Relaxed structures from a DFT study of the aqueous cleavage of the Zr-O bond of Zr(OH)3-OZr(OH)3 (a cluster model of ZrO2) by water; 2 further explicit waters, hydrolysis

They can include metastable forms and fragments. Learned potentials proposed many of the starting structures.

The reactants' complex (12 H, 10 O and 2 Zr atoms, singlet), relaxed in B3LYP-D4 in a continuum of water:
24
pbc="F F F"
O 0.467 1.976 1.203
Zr -0.841 0.563 1.925
O -2.342 -0.061 0.665
O -0.326 -0.543 3.532
O 0.383 -0.808 0.71
Zr 0.973 -1.085 -1.368
O 0.303 -2.961 -1.561
O 2.851 -1.572 -0.87
O 1.193 -0.584 -3.313
O -1.955 1.832 2.938
O 1.392 1.15 -1.064
O -1.2 -0.359 -1.649
H 0.287 2.918 1.339
H -3.204 0.378 0.698
H 0.213 -1.346 3.488
H -0.563 -3.316 -1.802
H 3.652 -1.047 -0.74
H 1.196 0.284 -3.736
H 1.046 1.567 -0.207
H -2.52 2.495 3.347
H 1.206 1.769 -1.786
H 0.857 -1.455 1.256
H -1.34 0.422 -2.205
H -1.73 -0.215 -0.799

The products' complex (12 H, 10 O and 2 Zr atoms, singlet), relaxed in B3LYP-D4 in a continuum of water:
24
pbc="F F F"
O -1.655 -3.608 -0.68
Zr -1.623 -1.615 -0.32
O -3.609 -1.364 -0.237
O 0.624 -2.037 -0.159
O -1.193 -0.438 -1.861
Zr 1.515 1.85 -0.266
O -0.397 2.053 -0.908
O 2.375 3.128 1.023
O 2.277 -0.055 -0.324
O -1.291 -0.827 1.556
O 0.487 1.069 1.627
O 2.406 2.5 -1.885
H -2.492 -4.094 -0.675
H -4.298 -1.717 0.342
H 0.928 -2.625 0.549
H -1.118 2.243 -0.289
H 2.092 3.219 1.944
H 2.955 -0.259 -0.985
H -0.208 0.328 1.606
H -2.059 -0.581 2.093
H 1.046 0.904 2.402
H -0.907 0.481 -1.637
H 1.285 -1.267 -0.208
H 2.857 2.712 -2.708
